Computed values

Crystal & Functional & Distance between the newly bonded Mo and N atoms in the first product [angstrom] & Mayer bond order (MBO) of the newly formed Mo–N bond in the first product & Hirshfeld charge of Mo in the first product [e] & H–N internuclear separation for the new bond in the second-listed product [angstrom] & Mayer bond order of the new H-N bond in the second product \\
\hline
vapor-phase protonolysis of Mo(N(CH$_{3}$)$_{2}$)4 with N$_{2}$H$_{4}$, yielding Mo(N(CH$_{3}$)$_{2}$)3(NH$_{2}$NH) + HN(CH$_{3}$)$_{2}$ & ωB97X-D3(BJ) & 2.01 & 1.28 & 0.62 & 1.01 & 0.98 \\